DFT results

Compound & Space group & System & Theory & Remark & Result \\
\hline
monoclinic La$_{3}$Au$_{4}$Sn$_{2}$ & C2/m, No. 12 & - & DFT (PBEsol) & - & elastic-constant Debye temperature T$_{D}$ 208.0 K \\
Sn2GeTe2Se2 & C2/m & - & DFT (PBEsol) & - & mean bond length at the Te site for 4-fold coordination 2.972 angstrom; mean bond length at the Se site for 4-fold coordination 2.847 angstrom \\
cubic TaVRuAl(110) & F-43m, No. 216 & slab thickness = 4.4 Å & PBEsol+SOC & - & vacuum work function 4.5 eV \\
Hf4CuZn3 & P4/mmm & (110) surface, 4.6 Å film & DFT (PBEsol) & - & surface energy γ 2.0 J/m^2 \\
hexagonal V$_{4}$SnC$_{2}$Se & P-6m2, No. 187 & silicon-on-carbon substitution (Si$_{\mathrm{C}}$), 1 out of 8 & vdW-DF-C09 & doubtful: it includes the strain energy of another functional's geometry & energy of substitution 2.3 eV \\
MnFe7 & Cmmm & (100) surface, 5.6 Å film & DFT (PBEsol) & - & density of electronic states g(E) within roughly 0.2 eV on either side of the Fermi level 1.405 states/eV per atom; spin polarization near E$_{F}$ -40.84 %; largest on-site spin moment 3.786 μ_B \\
triclinic Li$_{5}$CuO$_{4}$(100) & P-1, No. 2 & slab thickness = 6.6 Å & DFT (r2SCAN) & - & EA 2.9 eV \\
Ga2Te5 & I4/m & (101) surface, 20.6 Å film & DFT (r2SCAN) & - & surface energy γ 0.3 J/m^2 \\